Simulation summary

ZrN (Fm-3m), dissolved Pt, rich limits set by the pure elements or spontaneous vacancies, ignoring other compounds
functional: RPBE on r²SCAN geometries
remark: the same calculation in r2SCAN missed its lab check
equilibrium activation energy of diffusion by N vacancies, from its most stable site (Zr-rich): 3.12 eV
equilibrium activation energy of diffusion by N vacancies, from its most stable site (N-rich): 6.75 eV

tantalum(III) nitride (TaN) (P-6m2), Co in solid solution, element-rich limits at μi = μi(pure element) or where a vacancy formation energy reaches zero, other compounds neglected
functional: r2SCAN
remark: this method missed its lab check; this route is in doubt
equilibrium activation energy of diffusion by N vacancies, from its most stable site (Ta-rich): 7.16 eV
equilibrium activation energy of diffusion by N vacancies, from its most stable site (N-rich): 15.12 eV

niobium(III) nitride (NbN) (P-6m2), Co in solid solution, element-rich limits at μi = μi(pure element) or where a vacancy formation energy reaches zero, other compounds neglected
functional: optB86b-vdW on r²SCAN geometries
remark: the same calculation in r2SCAN missed its lab check; this route is in doubt
equilibrium activation energy of diffusion by N vacancies, from its most stable site (Nb-rich): 4.98 eV
equilibrium activation energy of diffusion by N vacancies, from its most stable site (N-rich): 12.99 eV

TiN (Fm-3m), dissolved Pt, rich limits set by the pure elements or spontaneous vacancies, ignoring other compounds
functional: r2SCAN
remark: this method missed its lab check
equilibrium activation energy of diffusion by N vacancies, from its most stable site (Ti-rich): 3.45 eV
equilibrium activation energy of diffusion by N vacancies, from its most stable site (N-rich): 7.56 eV